Computed values

Within r2SCAN, AuAs2 in C2/c is found to have an Au 5d projected DOS at the Fermi level (states/eV per Au atom) of 0.20, an As 4s projected DOS at the Fermi level (states/eV per As atom) of 0.074 and an As 4p projected DOS at the Fermi level (states/eV per As atom) of 0.35.
Within r2SCAN, trigonal Al2 Hf3 Nb1 in P-3m1, no. 164 is found to have a Hf 5d projected DOS at the Fermi level (states/eV per Hf atom) of 0.94, a Nb 4d projected DOS at the Fermi level (states/eV per Nb atom) of 1.25 and an Al 3p projected DOS at the Fermi level (states/eV per Al atom) of 0.25.
Within r2SCAN, tetragonal Au1 Mg5 Rh4 in P4/mmm, no. 123 is found to have a Rh 4d projected DOS at the Fermi level (states/eV per Rh atom) of 0.52 and an Au 5d projected DOS at the Fermi level (states/eV per Au atom) of 0.036.
orthorhombic B4 Er1 V1 in Pbam, no. 55 was studied in r2SCAN, where its Er 5d projected DOS at the Fermi level (states/eV per Er atom) equals 0.18, its V 3d projected DOS at the Fermi level (states/eV per V atom) equals 0.56 and its B 2p projected DOS at the Fermi level (states/eV per B atom) equals 0.050.
Within r2SCAN, tetragonal Au6 Ge1 Mg1 in I4/mmm, no. 139 is found to have an Au 5d projected DOS at the Fermi level (states/eV per Au atom) of 0.083, a Ge 4s projected DOS at the Fermi level (states/eV per Ge atom) of 0.056 and a Ge 4p projected DOS at the Fermi level (states/eV per Ge atom) of 0.47.
Within r2SCAN, hexagonal Nb1 Zn2 in P6_3/mmc, no. 194 is found to have a Nb 4d projected DOS at the Fermi level (states/eV per Nb atom) of 0.81 and a Zn 3d projected DOS at the Fermi level (states/eV per Zn atom) of 0.012.
orthorhombic V2C (divanadium carbide) in Pnma, no. 62 was studied in r2SCAN, where its V 3d projected DOS at the Fermi level (states/eV per V atom) equals 0.39 and its C 2p projected DOS at the Fermi level (states/eV per C atom) equals 0.015.
Within r2SCAN, trigonal Cu3 Mg1 Zr2 in P-3m1, no. 164 is found to have a Zr 4d projected DOS at the Fermi level (states/eV per Zr atom) of 0.97 and a Cu 3d projected DOS at the Fermi level (states/eV per Cu atom) of 0.11.
Within r2SCAN, monoclinic Cu1 Pd6 Te1 in C2/m, no. 12 is found to have a Pd 4d projected DOS at the Fermi level (states/eV per Pd atom) of 0.37, a Cu 3d projected DOS at the Fermi level (states/eV per Cu atom) of 0.15, a Te 5s projected DOS at the Fermi level (states/eV per Te atom) of 0.11 and a Te 5p projected DOS at the Fermi level (states/eV per Te atom) of 0.40.
Within r2SCAN, tetragonal Au1 La2 Pd3 Si4 in P-4m2, no. 115 is found to have a La 5d projected DOS at the Fermi level (states/eV per La atom) of 0.62, a La 4f projected DOS at the Fermi level (states/eV per La atom) of 0.086, a Pd 4d projected DOS at the Fermi level (states/eV per Pd atom) of 0.20, an Au 5d projected DOS at the Fermi level (states/eV per Au atom) of 0.13 and a Si 3p projected DOS at the Fermi level (states/eV per Si atom) of 0.36.
Within r2SCAN, triclinic Ag1 Au9 Sn2 in P-1, no. 2 is found to have an Ag 4d projected DOS at the Fermi level (states/eV per Ag atom) of 0.043, an Au 5d projected DOS at the Fermi level (states/eV per Au atom) of 0.088, a Sn 5s projected DOS at the Fermi level (states/eV per Sn atom) of 0.076 and a Sn 5p projected DOS at the Fermi level (states/eV per Sn atom) of 0.55.
monoclinic Al3 Cu1 Mg1 in P2_1/m, no. 11 was studied in r2SCAN, where its Cu 3d projected DOS at the Fermi level (states/eV per Cu atom) equals 0.077 and its Al 3p projected DOS at the Fermi level (states/eV per Al atom) equals 0.25.
Within r2SCAN, BaY2Zn3 in P4/mmm is found to have a Ba 5d projected DOS at the Fermi level (states/eV per Ba atom) of 0.66, an Y 4d projected DOS at the Fermi level (states/eV per Y atom) of 1.21 and a Zn 3d projected DOS at the Fermi level (states/eV per Zn atom) of 0.013.
Within r2SCAN+rVV10, monoclinic Hf1 S1 Te1 in C2/m, no. 12 is found to have a Hf 5d projected DOS at the Fermi level (states/eV per Hf atom) of 0.18, a Te 5s projected DOS at the Fermi level (states/eV per Te atom) of 0.004, a Te 5p projected DOS at the Fermi level (states/eV per Te atom) of 0.069 and a S 3p projected DOS at the Fermi level (states/eV per S atom) of 0.012.
NiV2S5 in Cmcm was studied in r2SCAN+rVV10, where its Ni 3d projected DOS at the Fermi level (states/eV per Ni atom) equals 0.14, its V 3d projected DOS at the Fermi level (states/eV per V atom) equals 0.30 and its S 3p projected DOS at the Fermi level (states/eV per S atom) equals 0.081.
hexagonal Au1 Cd1 Ce1 in P-62m, no. 189 was studied in r2SCAN, where its Ce 5d projected DOS at the Fermi level (states/eV per Ce atom) equals 1.15, its Ce 4f projected DOS at the Fermi level (states/eV per Ce atom) equals 0.55, its Au 5d projected DOS at the Fermi level (states/eV per Au atom) equals 0.048 and its Cd 4d projected DOS at the Fermi level (states/eV per Cd atom) equals 0.009.
Within r2SCAN, trigonal P3 Sc1 Y2 in P-3m1, no. 164 is found to have an Y 4d projected DOS at the Fermi level (states/eV per Y atom) of 0.088, a Sc 3d projected DOS at the Fermi level (states/eV per Sc atom) of 0.087 and a P 3p projected DOS at the Fermi level (states/eV per P atom) of 0.077.
tetragonal Cu1 Ga1 Hg2 Se4 in I-42m, no. 121 was studied in r2SCAN+rVV10, where its Cu 3d projected DOS at the Fermi level (states/eV per Cu atom) equals 0.008, its Hg 5d projected DOS at the Fermi level (states/eV per Hg atom) equals 0.00, its Ga 4s projected DOS at the Fermi level (states/eV per Ga atom) equals 0.00, its Ga 4p projected DOS at the Fermi level (states/eV per Ga atom) equals 0.00 and its Se 4p projected DOS at the Fermi level (states/eV per Se atom) equals 0.004.
hexagonal Rh1 Sb3 Zr5 in P6_3/mcm, no. 193 was studied in r2SCAN, where its Zr 4d projected DOS at the Fermi level (states/eV per Zr atom) equals 1.24, its Rh 4d projected DOS at the Fermi level (states/eV per Rh atom) equals 0.51, its Sb 5s projected DOS at the Fermi level (states/eV per Sb atom) equals 0.026 and its Sb 5p projected DOS at the Fermi level (states/eV per Sb atom) equals 0.13.
Within r2SCAN, monoclinic As4 Hf2 Sc1 Y1 in P2/m, no. 10 is found to have an Y 4d projected DOS at the Fermi level (states/eV per Y atom) of 0.38, a Sc 3d projected DOS at the Fermi level (states/eV per Sc atom) of 0.56, a Hf 5d projected DOS at the Fermi level (states/eV per Hf atom) of 0.81, an As 4s projected DOS at the Fermi level (states/eV per As atom) of 0.007 and an As 4p projected DOS at the Fermi level (states/eV per As atom) of 0.11.
hexagonal Al1 Cu2 Sr1 in P6_3/mmc, no. 194 was studied in r2SCAN, where its Sr 4d projected DOS at the Fermi level (states/eV per Sr atom) equals 0.48, its Cu 3d projected DOS at the Fermi level (states/eV per Cu atom) equals 0.10 and its Al 3p projected DOS at the Fermi level (states/eV per Al atom) equals 0.65.
Au3SnBi in P21/c was studied in r2SCAN, where its Au 5d projected DOS at the Fermi level (states/eV per Au atom) equals 0.090, its Sn 5s projected DOS at the Fermi level (states/eV per Sn atom) equals 0.085, its Sn 5p projected DOS at the Fermi level (states/eV per Sn atom) equals 0.47, its Bi 6s projected DOS at the Fermi level (states/eV per Bi atom) equals 0.023 and its Bi 6p projected DOS at the Fermi level (states/eV per Bi atom) equals 0.58.
orthorhombic La2 N3 Ni1 in Immm, no. 71 was studied in r2SCAN, where its La 5d projected DOS at the Fermi level (states/eV per La atom) equals 0.066, its La 4f projected DOS at the Fermi level (states/eV per La atom) equals 0.031, its Ni 3d projected DOS at the Fermi level (states/eV per Ni atom) equals 0.36 and its N 2p projected DOS at the Fermi level (states/eV per N atom) equals 0.26.
cubic La2 Rh3 Sb2 in I2_13, no. 199 was studied in r2SCAN, where its La 5d projected DOS at the Fermi level (states/eV per La atom) equals 0.33, its La 4f projected DOS at the Fermi level (states/eV per La atom) equals 0.043, its Rh 4d projected DOS at the Fermi level (states/eV per Rh atom) equals 0.34, its Sb 5s projected DOS at the Fermi level (states/eV per Sb atom) equals 0.016 and its Sb 5p projected DOS at the Fermi level (states/eV per Sb atom) equals 0.43.